Calculated properties

When Ca3Au2Zn (P4/mmm) is calculated with r²SCAN, the interband ε2 (0.5 eV) is 28, the interband ε2 (0.75 eV) is 15, the interband ε2 (1 eV) is 6.5, the interband ε2 (1.25 eV) is 4.3, the interband ε2 (1.5 eV) is 3.7 and the interband ε2 (2 eV) is 3.1.